O4 Sc1 Y1 [Cm, monoclinic] by HISS => computed widest gap near the Fermi level 6.266 eV, computed gap between filled and empty levels 6.266 eV
Mg1 S1 Te3 Zn3 [Amm2, orthorhombic] by HSE06 => energy of formation -0.71 eV per atom
Rh2ZnGe [Fm-3m], (110) surface, 10.6 Å film by PET-MAD-S 1.6 (machine-learned potential) => surface energy 1.39 J/m²
Cu3 Si2 Sr1 [P6_3/mmc, hexagonal] by r2SCAN => volume 16.9 Å³ per atom
TaRh2Al [I4/mmm] by HSE06 => density of states within about 0.4 eV of the Fermi level 0.187 states/eV per atom
Re1 Se1 Te1, arsenic dopant on a selenium site (site 1 of 2) in a sheet, 1 in 12 by HSE06 (remark: doubtful: the k-mesh, or the interpolation on it, may be too coarse) => work function 4.87 eV
BaCu2Al [P63/mmc], (10-10) surface, 7.4 Å film by HSEsol (remark: doubtful: it includes the strain energy of another functional's geometry) => surface energy 1.08 J/m²
ordered Pt5In0.5Ga2.5 [P2/m, monoclinic] by PBEsol => bulk modulus 201 GPa